Simulation summary

[r2SCAN meta-GGA] intermetallic Mg10Ag3Ga3 (space group P-62m): atomic volume = 19.8 Å³ per atom